Calculated properties

formula, case, functional, remark, result
aqueous cleavage of the Si-As bond of SiH2(OH)-AsH2 (a cluster model of arsenic-doped silicon) by OH⁻ with N(CH3)4⁺, "explicit solvation by 3 extra waters, 1 molar etchant in preassociated form, associative channel", ωB97M-V/SMD//B3LYP-D4, "this method missed its lab check; in ωB97M-V/SMD it lies below a neighboring minimum, so is no barrier from that side", "G_rel(TS2) at 25 °C (Si–As bond rupture, isolated reactants = 0) -14.9 kJ/mol"
"Si–N bond hydrolysis of the Si₃N₄ cluster model Si(NHSiH₃)₂(OH)–NHSiH₃ in water, assisted by CH₃COOH", "associative pathway, 3 additional explicit waters, etchant concentration 1 mol/L", LC-ωPBE-D3(BJ)/SMD//B3LYP-D4, "this method missed its lab check; in ωB97M-V/SMD it lies below a neighboring minimum, so is no barrier from that side", "G_rel(TS2) at 25 °C (Si–N bond rupture, isolated reactants = 0) 27.6 kJ/mol"
hydrolysis of the Si–C bond of Si(OH)₃-CH₃ (a low-k organosilicate cluster model) in aqueous solution, "dissociative (D) path, 6 added explicit waters, pure H2O", PBE0-D3(BJ)/SMD//B3LYP-D4, "this method missed its lab check; no saddle was found, so a constrained structure stands in for it", Gibbs free energy of TS2 (Si–O bond formation) relative to the separated reactants at 25 °C 129.2 kJ/mol
Ge-O bond breaking by F⁻(aq) in SiGe modeled as a Ge(SiH₃)₃-OH cluster, "associative pathway, 3 additional explicit waters, etchant concentration 1 mol/L", ωB97M-V/C-PCM//B3LYP-D4, "this method missed its lab check; in ωB97M-V/SMD it lies below a neighboring minimum, so is no barrier from that side", Gibbs energy ΔG of transition state 2 (transfer of hydrogen) relative to the infinitely separated reactants at 25 °C 60.7 kJ/mol; ΔG(isolated reactants → TS3) at 25 °C with Ge-O bond breaking and H transfer in TS3 73.0 kJ/mol
cleavage of the Si–O bond by HF in water for the Si(OH)₂F-OSi(OH)₃ cluster model of SiO₂, "1 extra explicit H2O, 1 M etchant, associative mechanism", PBE0-D3(BJ)/SMD//B3LYP-D4, "this method missed its lab check; in ωB97M-V/SMD it lies below a neighboring minimum, so is no barrier from that side", Gibbs energy ΔG of transition state 2 (transfer of hydrogen) relative to the infinitely separated reactants at 25 °C 26.7 kJ/mol
the aqueous cleavage of the Si-N bond of Si(NH2)(OH)2-NH2 (a cluster model of silicon nitride) by F⁻ with NH4⁺, "3 further explicit waters, etchant at 1 mol/L, its parts already together, associative path", ωB97M-V/C-PCM//B3LYP-D4, "this method missed its lab check; in ωB97M-V/SMD it lies below a neighboring minimum, so is no barrier from that side", Gibbs energy ΔG of transition state 2 (transfer of hydrogen) relative to the infinitely separated reactants at 25 °C 26.7 kJ/mol
"the aqueous cleavage of the Si-Ge bond of SiH2-Ge on an edge of a ten-atom cage cut from silicon and capped with H, as on a (100) face, with Si elsewhere (a cluster model of SiGe) by F⁻", "3 further explicit waters, etchant at 1 mol/L, associative path", LC-ωPBE-D3(BJ)/SMD//B3LYP-D4, "this method missed its lab check; no saddle was found, so a constrained structure stands in for it", "G_rel(TS2) at 25 °C (Si–Ge bond rupture, isolated reactants = 0) 94.7 kJ/mol"
aqueous-phase oxidation of Ga(OH)₂(H₂O)-AsH₂ (a cluster representing GaAs) at the Ga-As bond by the HO₂⁻ ion, "3 additional explicit water molecules, 1 M etchant, stepwise oxidation", ωB97M-V/SMD//B3LYP-D4, this method missed its lab check; includes the metal's uptake of water; the metal may hold too few waters, "Gibbs energy ΔG of transition state 2 (transfer of hydrogen) relative to the infinitely separated reactants at 25 °C -232.5 kJ/mol; G(INT2) − G(separated reactants), bond intact, oxidant split, no new ligand other than H2O on the metal, 25 °C -288.6 kJ/mol; G_rel of the 3rd TS (Ga-O bond-forming step, T = 25 °C, zero at separated reactants) -263.6 kJ/mol; Gibbs energy of the third intermediate relative to the separated reactants (with the bond whole and a new group other than water on the metal after the oxidant has split, 25 °C) -269.0 kJ/mol"